formula	symmetry	functional	remark	energy of mixing from Ag6SiSO8 and Ag6GeSO8 in the I41/amd structure [meV/atom]
Ag12SiGeS2O16	#119	hybrid DFT (HSE06)	doubtful: it includes the strain energy of another functional's geometry	-0.067